DFT results

[RPBE on r2SCAN geometries] amorphous HfO2 with 6.7 OH per nm², then modified (added HCl: 0.8 per nm²), recoil ejection of HfCl from the surface, recoil group: whole HfCl, direction: outward normal, Hf-O bonds to surface: 6, depth of group's Hf below highest atom: 3.26 Å, cell: 1.19 nm², temperature: 0 K (remark: not checked against measurements; a learned potential made the glass): unrelaxed removal energy of neutral HfCl (all atoms fixed) = 18.47 eV
[PBEsol on r2SCAN geometries] initially bare Si(111), with adatoms and rest atoms (2×2), then modified (added H: 2.6 per nm²), recoil ejection of SiH from the surface, 1.54 nm² cell, 0 K, initial velocity along the outward normal given to the whole SiH unit, which is anchored by 3 Si-Si bonds and whose Si sits 2.86 Å below the top atom (remark: the same calculation in r2SCAN missed its lab check on differences between elements' cohesive energies): unrelaxed removal energy of neutral SiH (all atoms fixed) = 6.93 eV